Computed values

CsAgSnCl$_6$ in P312, No. 149 / MACE-MPA-0 (machine-learned potential) / bulk modulus: 10 GPa
CdHg$_6$SeTe$_2$S$_4$ in Cm, No. 8 / r2SCAN meta-GGA / bulk modulus: 49 GPa
CaPdNiP2 in I-4m2 / MACE-MPA-0 (machine-learned potential) / bulk modulus: 115 GPa
Pd$_2$Au$_3$Sn$_2$ in C2/m, No. 12 / PET-OMat-S (machine-learned potential) / bulk modulus: 99 GPa
Ca$_2$Ni$_6$CuAg$_3$ in Imm2, No. 44 / PET-OMat-S (machine-learned potential) / bulk modulus: 105 GPa
RbZnP in P6$_3$/mmc, No. 194 / DFT (PBEsol) / bulk modulus: 40 GPa
MnFe$_2$PtNi$_2$ in P4mm, No. 99 / PET-OMat-S (machine-learned potential) (remark: not the ground state) / bulk modulus: 169 GPa
La3NPBi in P21/m / DFT (PBEsol) / bulk modulus: 37 GPa
NbCoSi in F$\bar{4}$3m, No. 216 / DFT (PBEsol) / bulk modulus: 210 GPa
CaYRh$_4$Sn$_2$ in P$\bar{6}$m2, No. 187 / PET-OMat-S (machine-learned potential) / bulk modulus: 83 GPa
Ba2SiO2S2 in P21/m / DFT (PBEsol) / bulk modulus: 45 GPa
Ta$_7$VCr$_2$Rh$_2$ in Cm, No. 8 / PET-OMat-S (machine-learned potential) / bulk modulus: 211 GPa